Simulation summary

[LAK on r2SCAN geometries] amorphous phase of In-Ga-Zn-O with 1:3:6 cation stoichiometry, O atom (bonded to 2 Ga and 2 Zn at 1.87 to 2.13 Å), defect-free, quenched sample 6 (remark: such values missed their lab check; a learned potential made the glass): ¹⁷O quadrupole coupling constant (C_Q) = 4.40 MHz
[PBEsol on HSE06 geometries] monoclinic ZrO2 [P21/c], C on O's site next to Y on Zr's site, charge 0, spin 1/2, on the O site with 3 Zr at a mean 2.09 Å, about C1 symmetry, nucleus: Y with 6 O at 2.17 to 2.36 Å and 1 C at 2.87 Å, part of the defect, 2.87 Å from the atom with the most spin: net spin within the atom's Voronoi cell = 0.004 electrons
[RPBE//rev-vdW-DF2] Si3H8(ads) → SiH3SiH2(ads) + SiH3(ads) on Si-terminated TiSi2(111) (C54 phase) precovered with 5.9×10¹⁴ I atoms/cm², 1.36 nm² cell (remark: it may split as it lands; the layer has a lower arrangement that the search missed; the layer rearranges into a higher form than its reference, and a lower one may exist; the reactant is unbound in this method, so this means little): forward barrier Ea,fwd, referenced to the adsorbed reactant = 1.97 eV
[hybrid DFT (HSE06)] vacant Si site near the boundary between Si4O5N2 and a Si(001) substrate, 5.1 Å into the Si from interface 1, at a site bonded to 4 Si, Fermi level at the VBM of Si, against Si (remark: one site in one model; a nearby site is lower; a lower state of another sort isn't counted; not checked against measurements): formation energy (q = 0) = 2.51 eV
[HSE06-D3(BJ)//r2SCAN+rVV10 with a ωB97M-V cluster correction] hydroxylated α-cristobalite SiO2(101) (single silanols, 4.9 OH/nm²), reaction Zn-O-H* + InMe3 → Zn-O-InMe2* + CH4 (next cycle's ligand exchange; following O-H* + ZnMe2 → O-ZnMe* + CH4 and then O-ZnMe* + H2O → O-Zn(OH)* + CH4; the grafted Zn is bonded to one O and one OH of the surface), 1.63 nm² cell (remark: not checked against measurements; other bonds change too): overall reaction energy ΔE (isolated reactants → isolated products) = -1.53 eV, reaction energy ΔE from non-interacting reactants to adsorbed products, desorption not included = -1.65 eV, ΔE_des (gaseous product) = 0.12 eV
[r2SCAN+rVV10] clean (111) surface of iridium, surface Ir atom (bonded to 9 Ir, and to I of the adsorbate; 0.1 Å above the adsorbate-free surface's top heavy atom) beside intact adsorbed HI, coverage 0.98 per nm² (remark: at best metastable, as a reacted form is lower): d_min(Ir–Ir) = 2.72 Å, length of the longest iridium–iridium bond = 2.75 Å, substrate–adsorbate bond distance d(Ir–I) = 2.66 Å
[ωB97X-D3(BJ)] ligand-transfer intermediate in the gas-phase reaction TiF4 + Ga(CH3)3 → Ti(CH3)F3 + Ga(CH3)2F, singlet, with both the old and the new bonds: r_Ga–F (bond formed during the reaction) = 1.93 Å, Ga-F MBO (bond formed on reaction) = 0.44
[r2SCAN+rVV10] (110)-oriented silicon with hydrogen surface termination outside the reaction site, loss peak (mostly the Si-H stretch of SiH bonded to three Si) in the infrared difference spectrum (after less before, reacting groups only, field normal to the surface, 20 cm-1 line width) of the step Br* + H* → HBr(g) (at two bonded surface atoms (Ge-Br and Ge-H)), 1.3 nm² cell (remark: the product may have lower forms): ν̃_harm = 2181 cm⁻¹
[rev-vdW-DF2] MoBr4 adsorbed on Mo(110) with an H precoverage of 10.7 nm⁻², 1.12 nm² cell (remark: it may split as it lands): net charge of the adsorbed species by Bader analysis = -1.12 e, work-function difference between the surface with and without the adsorbate = 0.12 eV, highest adsorbate normal-mode frequency (harmonic approximation) = 260 cm⁻¹
[RPBE] Al at the coincidence-site interface joining Ir(111) to TiN(001), one solute atom per 1.02 nm², matched at 16:11 surface cells, rotated by 4.3°, TiN strained by 3.6% and 0.3% (remark: not checked against measurements; an idealized interface, with no sites tried inside the TiN): min E_seg vs. substitutional solute in bulk Ir (E_seg < 0: segregation favored) = -0.19 eV
[r2SCAN ΔSCF on r2SCAN+rVV10 geometries] clean (001)-oriented monoclinic HfO2 surface, C atom (bonded to 3 H and N; C-N 1.50 Å; one of 2 alike) of intact adsorbed SiMe2(NMe2)2, coverage 0.95 per nm² (remark: not checked against measurements; the surface is metastable, as it has a lower form; a bond of the surface opens): ΔBE(C 1s) relative to C bonded to 3 H and 1 N in Me2Si(NMe2)2(g) = 0.23 eV, initial-state contribution to ΔEB(C 1s), referenced to the C site with one N and 3 H neighbors in Si(CH3)2[N(CH3)2]2(g) = 1.57 eV, final-state term of the C 1s CLS vs C bonded to 3 H and N in SiMe2(NMe2)2(g) = -1.34 eV
[LAK with a full core hole on r2SCAN geometries] amorphous In-Ga-Zn oxide (In:Ga:Zn = 2:1:1), O atom (neighbours In at 2.08 Å (which has 4 O), In at 2.20 Å (5 O), In at 2.22 Å (5 O), In at 2.23 Å (5 O); 2.3 Å from the defect) at an O vacancy (charge 0; the missing O was bonded to 3 In; nearest metals In at 1.7 Å, In at 1.9 Å, In at 2.3 Å, In at 3.1 Å and Ga at 3.3 Å), 1 eV broadening, energy scale calibrated to ZnO's measured peak (remark: not checked against measurements; a learned potential made the glass): O K-edge absorption cross section at the 1st of 3 peaks = 0.88 Mb, O K-edge XANES peak height (absolute cross section, 2nd of 3 peaks) = 0.80 Mb, O K-edge absorption cross section at the 3rd of 3 peaks = 0.36 Mb
[PBEsol on r2SCAN geometries] zirconium disilicide [Cmcm], migration of the Zr vacancy, self-diffusion, axes c < a < b, rich limits set by the pure elements or spontaneous vacancies, ignoring other compounds (remark: the same calculation in r2SCAN missed its lab check; a lower path may be missing; diffusion in real samples may be far faster): activation energy of diffusion with equilibrium vacancies, Zr-rich = 9.06 eV, activation energy of diffusion with equilibrium vacancies, Si-rich = 6.78 eV
[hybrid DFT (HSE06)] alpha-gallium nitride, Mn on the Ga site next to Cd on the Ga site (MnGa–CdGa), in its lowest form at each charge (remark: not checked against measurements): lowest principal value of the elastic dipole tensor for q = +1, EF = E_VBM (positive = expansive) = 6.6 eV, elastic dipole tensor, middle principal component, q = +1, EF at VBM, positive if the defect expands the lattice = 9.1 eV, maximum eigenvalue of the elastic dipole tensor Pij for q = +1 and EF = E_VBM (positive = expansive) = 9.2 eV
[DFT (r2SCAN)] amorphous phase of In-Ga-Zn-O with 2:3:1 cation stoichiometry, O atom (bonded to 3 Ga; 3.05 Å from the defect) at an O vacancy holding two H (charge +2; as one H on metal and a hydroxyl; the missing O was bonded to 1 In, 2 Ga and 1 Zn; nearest metals Ga at 1.8 Å, Ga at 2.3 Å, In at 2.4 Å, Zn at 2.8 Å and Ga at 3.4 Å) (remark: not checked against measurements; a learned potential made the glass; without the cell's charged background, about 0.2 eV higher per unit of positive charge; with the core hole its sign may differ): initial-state O 1s core-level binding energy shift relative to the O average in the defect-free film = 1.24 eV, initial-state ΔBE(O 1s) vs. the same atom without the defect = 0.42 eV
[PBEsol on r2SCAN geometries] niobium carbide [Fm-3m], Hf diffusion by exchange with a vacancy, on Nb's site, paired with a vacancy of Nb (remark: not checked against measurements; the ideal crystal is unstable in this method): solute–vacancy binding enthalpy at 0 K (positive when the pair is bound) = -0.04 eV
[r2SCAN+rVV10] hydroxylated α-Al2O3(0001), with 15.3 bridging OH per nm², reaction O-H* + P(NMe2)3 → O-P(NMe2)2* + HNMe2 (first ligand exchange), 1.37 nm² cell: TS bond length of the new H-N bond = 1.02 Å, TS bond length of the new P-O bond = 1.89 Å, saddle-point distance R(O···H) of the bond broken in the reaction = 2.29 Å, saddle-point distance R(P···N) of the bond broken in the reaction = 2.36 Å
[TASK] interstitial O near the interface of amorphous HfO2 on amorphous InGa3Zn2O8, 3.1 Å into the amorphous HfO2 from interface 1, bonded to 1 Hf + 2 O at charge +2, bonded to 4 Hf at charge -2 (remark: one site in one model; a metastable level in HSE06; includes a wider rearrangement of the stack; the defect moves or rebonds away from this site; not converged with the cell's size; its depth differs with its charge; the same calculation in HSE06 missed its lab check): ε(0/-1) − E_VBM, a-InGa3Zn2O8 = 1.19 eV, ε(-1/-2) − E_VBM, a-InGa3Zn2O8 = 1.08 eV
[r2SCAN+rVV10] bare Rh(111), reaction NH3 → NH2* + H* (dissociative adsorption), 0.99 nm² cell (remark: r2SCAN+rVV10's magnetism here may be an artefact): ZPE(TS) − ZPE(adsorbed state) = -0.18 eV, zero-point vibrational contribution to the energy of the activated complex, relative to the separated reactants = -0.06 eV, ZPE correction to the adsorption energy of the unreacted adsorbed state = 0.11 eV, ZPE correction to the reaction energy, separated reactants → product = -0.05 eV
[r2SCAN+rVV10//rev-vdW-DF2] adsorbed NH3 → adsorbed NH2 + adsorbed H on Ru(0001) bearing 3.1 Me-amd ligands per nm², 1.59 nm² cell, Me-amd: N,N'-dimethylacetamidinate (remark: the same calculation in rev-vdW-DF2 missed its lab check on clean surfaces' barriers): forward barrier Ea,fwd, referenced to the adsorbed reactant = 1.30 eV, reverse activation barrier from the separately adsorbed products = 1.79 eV, transition-state level on the energy profile, with the gas-phase reactant as zero = 0.59 eV
[DFT (r2SCAN)] rhodium silicide [Pnma], He interstitial defect (He_i), most stable site, He next to 4 Si and 5 Rh, He taken from He gas (remark: not checked against measurements): E_sol (no ZPE) = 3.79 eV, ZPE-corrected solution energy = 3.92 eV
[LAK on r2SCAN geometries] amorphous In-Zn-O with In:Zn = 2:1, O atom (bonded to 3 In; 2.95 Å from the defect) at an O vacancy with one H 2.8 Å away (charge -1; as H on metal; the missing O was bonded to 3 In; the metals nearest to the vacant site are In at 1.4 Å, Zn at 2.0 Å, Zn at 2.4 Å, In at 2.5 Å and Zn at 3.2 Å) (remark: such values missed their lab check; a learned potential made the glass; the structure isn't a minimum in HSE06; it may ionize in a larger cell; metals trap two of the electrons, and in HSE06 such forms are almost never as stable as charge +1): ¹⁷O quadrupole coupling constant (C_Q) = 4.60 MHz
[HSE06 ΔSCF on r2SCAN geometries] beta-silicon nitride, Hf on the Si site next to C on the Si site (HfSi–CSi), charge -2, atom: C with 2 N at 1.31 to 1.38 Å and 1 Si at 2.03 Å, part of the defect (remark: such values missed their lab check): C 1s binding energy minus that of carbon substituting for silicon in charge state 0 = -4.60 eV
[r2SCAN ΔSCF on r2SCAN+rVV10 geometries] InGaZnO4 (amorphous, 6.9 surface OH per nm²), N atom (in C12H33HfN4; bonded to 2 C and Hf; one of 2 alike) of reacted Hf(NEtMe)4 (turned into C12H33HfN4 (with H from the slab, on Ga and O)), coverage 0.43 per nm² (remark: not checked against measurements; one small patch, and a learned potential made the glass; the surface is metastable, as it has a lower form; other products may be lower): EB(N 1s) − EB(N 1s of N bonded to 2 C and one Hf in gaseous TEMAH) = -0.70 eV, initial-state contribution to the N 1s core-level shift relative to N bonded to 2 C and Hf in gas-phase Hf(NEtMe)4 = 0.02 eV, screening contribution to the N 1s binding energy shift with respect to N bound to 2 C and Hf in gaseous TEMAH = -0.72 eV